{"formula": "bare bixbyite In2O3(111)", "case": "ligand transfer O* + SOF2 → O-SOF* + F*, which hands F to a top In atom (originally bonded to 5 O), 1.78 nm² cell", "xc": "RPBE//r2SCAN+rVV10", "remark": "not checked against measurements; a halogen has also taken the site of a surface O", "reaction energy (from the separated reactants to the product, at the best site found) [eV]": -0.94}
{"formula": "the reaction CH2* → CH* + H* on Co/Si-terminated CoSi2(110)", "xc": "RPBE//rev-vdW-DF2", "remark": "not checked against measurements", "reaction energy (each species adsorbed separately) [eV]": 0.45}
{"formula": "α-cristobalite SiO2(101) with 4.9 single silanols per nm²", "case": "reaction O-SiH2(NHtBu)* + NH2 → O-SiH(NHtBu)* + NH3 (hydrogen abstraction by a radical; following O-H* + SiH2(NHtBu)2 → O-SiH2(NHtBu)* + tBuNH2; the grafted Si is bonded to one O of the surface), 1.63 nm² cell", "xc": "r2SCAN+rVV10", "remark": "not checked against measurements", "reaction energy (from the separated reactants to the separated products) [eV]": -0.77, "reaction energy (from the separated reactants to the adsorbed products, before desorption) [eV]": -1.43, "desorption energy of the gaseous product [eV]": 0.66}
{"formula": "InAs(110) clean surface", "case": "reaction Te (adatom) + As (top layer) → Te (top layer) + As (adatom) (an adatom's exchange into the top layer), 1.57 nm² slab cell", "xc": "RPBE//r2SCAN+rVV10", "remark": "not checked against measurements", "reaction energy [eV]": 0.05}
{"formula": "Co(0001) clean surface", "case": "reaction WF6 → WF5* + F* (dissociative adsorption), 0.84 nm² slab cell", "xc": "RPBE//r2SCAN+rVV10", "remark": "not checked against measurements", "reaction energy (from the separated reactants to the product) [eV]": 1.28, "reaction energy (from the separated reactants to the product, at the best site found) [eV]": 1.15}
{"formula": "the reaction Zr(CH3O)(MeCp)2(CH2)* → Zr(CH3O)(MeCp)2* + CH2* on Si-terminated ZrSi2(021) (axes c < a < b)", "xc": "RPBE//rev-vdW-DF2", "remark": "this method puts whole depositions too far uphill", "reaction energy (each species adsorbed separately) [eV]": 0.36}
{"formula": "reaction AlH(iPr-amd)* → Al(iPr-amd)* + H* on Al/Cu-terminated η2-CuAl(001) (axes b < c < a)", "case": "iPr-amd: N,N'-diisopropylacetamidinate", "xc": "rev-vdW-DF2", "remark": "this method puts whole depositions too far uphill", "reaction energy (each species adsorbed separately) [eV]": 0.71}
{"formula": "HCOOH* dissociation into HCO* and OH* on Ir(211) with 1.8 preadsorbed CH2CHCH2 per nm²", "case": "simulation cell of 1.09 nm² in the surface plane", "xc": "RPBE//rev-vdW-DF2", "remark": "not checked against measurements", "reaction energy (each species adsorbed separately) [eV]": -0.73}
{"formula": "reaction cyclo[CH2CH2CH2CHCHCH]* → chd* + H* on Al/Ru-terminated RuAl(110)", "case": "chd: 1,3-cyclohexadiene", "xc": "optB88-vdW//rev-vdW-DF2", "remark": "not checked against measurements", "reaction energy (each species adsorbed separately) [eV]": -0.34}
{"formula": "(110) face of rutile SnO2 without adsorbates", "case": "ligand transfer O* + NbF5 → O-NbF4* + F*, which hands F to a top Sn atom (originally bonded to 5 O), lateral cell area of 1.29 nm²", "xc": "r2SCAN+rVV10", "remark": "not checked against measurements; sensitive to the slab's thickness; the ligand ends on another atom", "reaction energy (from the separated reactants to the product) [eV]": -3.10}
{"formula": "Cl-covered Si0.5Ge0.5(100) surface (2×1, 1 Cl on each dimer atom)", "case": "etch step (*Ge)2SiCl2 → the surface without it + SiCl2(g) (SiCl2 leaving; once the site has reacted with 1 HCl), at the Si that starts bonded to Cl at 2.05, Cl at 2.07, Ge at 2.40 and Ge at 2.41 Å, whose 2.41 Å bond breaks, whose 2.40 Å bond breaks, 1.22 nm² cell", "xc": "r2SCAN+rVV10", "remark": "not checked against measurements; includes the strain of a crowded layer; one random arrangement of the alloy", "reaction energy (to the adsorbed products, before desorption) [eV]": 1.76}
{"formula": "reaction Sc(MeCp)2* → Sc(cyclo[C(CH2)CHCHCHCH])(MeCp)* + H* on Sc/Si-terminated ScSi(010) (axes c < a < b)", "xc": "r2SCAN+rVV10//rev-vdW-DF2", "remark": "this method puts whole depositions too far uphill", "reaction energy (each species adsorbed separately) [eV]": -0.01}